Computed values

[DFT-PBEsol] hexagonal Au1 Rh3 [P-6m2], on the lattice of IrRh3: density of states within about 0.2 eV of the Fermi level = 1.542 states/eV per atom, mean Fermi velocity = 3.118 10⁵ m/s, Drude plasma energy (mean over directions) = 6.399 eV, Drude plasma energy (in the basal plane) = 6.549 eV, Drude plasma energy (along c) = 6.090 eV, resistivity times mean free path, ρλ (mean over directions) = 4.874 10⁻¹⁶ Ω m²